rVV10 predicts that monoclinic PtPdSe4 (space group C2/m, #12) (+1.5% biaxial strain in the (100) plane, other dimensions held) (remark: without LO-TO splitting) has a highest Γ-point phonon frequency of 205 cm^-1.
PET-OMAD-S (machine-learned potential) predicts that Ca4SeTe3 (space group Cmmm) (remark: without LO-TO splitting) has a highest Γ-point phonon frequency of 239 cm^-1.